DFT results

[HSE06+D3] carbon dioxide in Pnma, orthorhombic, at 4 gigapascals: relative volume variation = -22.47 %
[r2SCAN] Nb5Mo3 in P4/mmm, at 15 GPa: relative volume variation = -6.122 %
[HSE06] B1 In3 N8 Y4 in P3m1, trigonal, at 10 gigapascals: relative volume variation = -6.531 %
[r2SCAN] Pt3 Ru1 Si4 Zr2 in P-4m2, tetragonal, at 10 gigapascals: relative volume variation = -4.447 %
[HSE06] ordered W0.75Mo0.25O3 in I4mm, tetragonal, at 3 gigapascals: relative volume variation = -2.040 %
[r2SCAN] ordered Ge0.5Sn0.5S0.5Te0.5 in P4/mmm, tetragonal, at 2 gigapascals: relative volume variation = -3.473 %
[r2SCAN] hexagonal C40 titanium disilicide, at 1.5 gigapascals: relative volume variation = -0.976 %
[HSE06+D3] Hf2SnS2Se4 in P3m1, at 2 GPa: relative volume variation = -6.894 %
[r2SCAN+D3(BJ)] C22H14N2 in P21/c, at 2 GPa: relative volume variation = -9.160 %
[PBEsol] Co7 Mn6 in R-3m, rhombohedral, at 4 gigapascals (remark: doubtful: the cells may be in different spin or electronic states, so their differences needn't come from the stated change): relative volume variation = -4.917 %
[r2SCAN] Ba7Sb3N2 in I4/mmm, at 1.5 GPa: relative volume variation = -3.647 %
[PBEsol] Ge2 Pt2 Y1 in P4/nmm, tetragonal, at 3 gigapascals: relative volume variation = -2.584 %
[r2SCAN] Al1 Au6 in R-3, rhombohedral, at 15 gigapascals: relative volume variation = -8.582 %
[r2SCAN+D3(BJ)] Ta8SeS3 in I4mm, at 6 GPa: relative volume variation = -5.120 %
[r2SCAN] C2 Mo1 Si1 in P-4m2, tetragonal, at 7.5 gigapascals: relative volume variation = -3.240 %
[r2SCAN] Ru1 Ta1 in P4/mmm, tetragonal, at 12 gigapascals: relative volume variation = -4.005 %